Calculated properties

[transition-state theory on r2SCAN+rVV10 (no better than guessing on published processes)] clean molybdenum (110) versus OH-terminated amorphous HfO₂ (6.7 OH/nm²), initial uptake of Mo(C6H6)2 with no inhibitor, precursor at 10 Pa (remark: this method missed its lab check on sticking probabilities; first steps on ideal surfaces, not a film's selectivity; one patch of a glass that a learned potential made; this approach missed its lab check on selectivity; uptake on HfO2 is rough; uptake on Mo(110) may be too high): log10 of the Mo(110)/HfO₂ uptake rate ratio at 250 °C = 9.5, log10 of the Mo(110)/HfO₂ uptake rate ratio at 350 °C = 8.6